Simulation summary

RPBE predicts that a Fe<sub>2</sub>Rh<sub>3</sub>Al(01-12) slab (P-3m1, No. 164) (slab: large) has an adsorption energy of O by RPBE of -0.13 eV. RPBE predicts that a KPtSn(101) slab (Pnma, No. 62) (remark: relaxed again to a volume 8% larger than its try's) has an adsorption energy of O by RPBE of 0.24 eV, an adsorption energy of CO by RPBE of -1.22 eV and an adsorption energy of O less that of CO by RPBE of 1.46 eV. RPBE predicts that TiRu<sub>2</sub>OsAl<sub>2</sub> (P-3m1, No. 164) (remark: −1.80 eV on another face) has an adsorption energy of O by RPBE of -1.31 eV. RPBE gives a L10 MnPd(101) slab an adsorption energy of O by RPBE of -0.17 eV, an adsorption energy of CO by RPBE of -0.83 eV and an adsorption energy of O less that of CO by RPBE of 0.66 eV. RPBE gives a La<sub>2</sub>CoO<sub>4</sub>(001) slab (I4/mmm, No. 139) an adsorption energy of O by RPBE of 1.11 eV, an adsorption energy of CO by RPBE of -0.71 eV and an adsorption energy of O less that of CO by RPBE of 1.82 eV. RPBE predicts that Nb6AsSe2 (Pnnm) has an adsorption energy of O by RPBE of -2.07 eV. RPBE gives a CsPd<sub>4</sub>Se<sub>2</sub>Cl<sub>4</sub>(101) slab (I-4m2, No. 119) (remark: relaxed again to a volume 9% larger than its try's) an adsorption energy of O by RPBE of 1.65 eV, an adsorption energy of OOH by RPBE of 3.50 eV and an adsorption energy of O less that of OOH by RPBE of -1.85 eV. RPBE gives a ScCoSi(101) slab (Pnma, No. 62) an adsorption energy of O by RPBE of -1.84 eV, an adsorption energy of NH by RPBE of -0.83 eV and an adsorption energy of O less that of NH by RPBE of -1.02 eV. RPBE predicts that a Ta<sub>3</sub>In<sub>2</sub>C<sub>2</sub>(0001) slab (P-3m1, No. 164) (slab: large) has an adsorption energy of O by RPBE of 0.25 eV, an adsorption energy of CH3 by RPBE of 0.73 eV and an adsorption energy of O less that of CH3 by RPBE of -0.49 eV. RPBE gives a RhPt<sub>2</sub>(013) slab (Immm, No. 71) (slab: large) an adsorption energy of O by RPBE of 0.78 eV, an adsorption energy of OH by RPBE of 0.45 eV and an adsorption energy of O less that of OH by RPBE of 0.33 eV. RPBE predicts that a Cr23C6-type Fe<sub>23</sub>B<sub>6</sub>(111) slab (Fm-3m, No. 225) has an adsorption energy of O by RPBE of -0.72 eV. RPBE predicts that the (001) surface of Pd19Tl5 (Pmm2) has an adsorption energy of O by RPBE of 1.51 eV.